{"compound": "alpha-Ga2O3", "space_group": "R-3c", "system": "(0001) surface, 4.5 Å film", "expt.": "bulk Ga2O3 (α, corundum, R-3c): band gap = 5.1 eV", "method": "r2SCAN meta-GGA", "theoretical band gap [eV]": 2.87}
{"compound": "CoNiSi₂(010)", "space_group": "Pmc2₁", "system": "17.3 Å slab", "method": "DFT-LDA", "remark": "doubtful: it includes the strain energy of another functional's geometry", "surface energy [J/m²]": 3.65}